PET-OMAD-S (machine-learned potential) predicts that the (001) face of Hf3CN2 (I4/mmm) (t_film = 20.7 Å) has a surface energy of 1.2 J/m2.